Calculated properties

N in place of one Si atom 0.6 Å below the Si-terminated hexagonal MoSi2(10-11) surface, N relaxes off the site | r2SCAN+rVV10 on rescaled rev-vdW-DF2 geometries (remark: the same calculation in rev-vdW-DF2 missed its lab check on pure metals; metastable, as a structure with a displaced host atom lies over 1 eV lower) | substitutional impurity formation energy (μ_N set by gaseous NH3 minus 3/2 H2, μ_Si by bulk solid Si) 1.99 eV | energy of the impurity at this site relative to the same kind of site 4.5 Å deep (negative means more stable here) -1.95 eV
one Ga atom in Ta(110) (substitutional site, top surface layer) | r2SCAN+rVV10 on rescaled rev-vdW-DF2 geometries (remark: the same calculation in rev-vdW-DF2 missed its lab check on pure metals) | substitutional impurity formation energy (μ_Ga set by gaseous GaH3 minus 3/2 H2, μ_Ta by bulk solid Ta) -2.66 eV | energy of the impurity at this site relative to the same kind of site 4.6 Å deep (negative means more stable here) -0.72 eV
Ga_Al defect in the topmost plane of the Al-terminated (110) surface of Al3Ti | BEEF-vdW on rescaled rev-vdW-DF2 geometries (remark: the same calculation in rev-vdW-DF2 missed its lab check on pure metals) | substitutional impurity formation energy (μ_Ga set by gaseous GaH3 minus 3/2 H2, μ_Al by bulk solid Al) -1.61 eV | energy of the impurity at this site relative to the same kind of site 5.4 Å deep (negative means more stable here) -0.34 eV
Cu_Si defect in the topmost plane of the Si-terminated (021) surface of ZrSi2, axes c < a < b | RPBE on rescaled rev-vdW-DF2 geometries (remark: the same calculation in rev-vdW-DF2 missed its lab check on pure metals) | substitution energy E_sub (Cu on the Si site, elemental solid reference states) 0.96 eV
CsCl-type RuSi(110) slab with one Ti-for-Si substitution 2.1 Å below its Ru/Si-terminated surface | RPBE on rescaled rev-vdW-DF2 geometries (remark: the same calculation in rev-vdW-DF2 missed its lab check on pure metals) | substitution energy E_sub (Ti on the Si site, elemental solid reference states) -0.99 eV | energy of the impurity at this site relative to the same kind of site 4.2 Å deep (negative means more stable here) -0.13 eV
Si in place of one N atom in the top plane of the N-terminated ε-TaN(10-11) surface, Si relaxes off the site | rev-vdW-DF2 (remark: this method missed its lab check on pure metals; metastable, as the impurity lies lower away from the site) | substitution energy (Si taken from solid Si, N returned to gaseous NH3 minus 3/2 H2) 1.84 eV | energy of the impurity at this site relative to the same kind of site 4.8 Å deep (negative means more stable here) -3.92 eV
Rh(111) slab with a single P-for-Rh substitution at 4.3 Å depth | BEEF-vdW on rescaled rev-vdW-DF2 geometries (remark: the same calculation in rev-vdW-DF2 missed its lab check on pure metals) | substitutional impurity formation energy (μ_P set by gaseous PH3 minus 3/2 H2, μ_Rh by bulk solid Rh) -0.22 eV
As_Co in FM Co(0001) (site depth 4.0 Å) | RPBE on rescaled rev-vdW-DF2 geometries (remark: the same calculation in rev-vdW-DF2 missed its lab check on pure metals) | substitutional formation energy E_f (μ_As from gaseous AsH3 minus 3/2 H2, μ_Co from ferromagnetic solid Co) -0.28 eV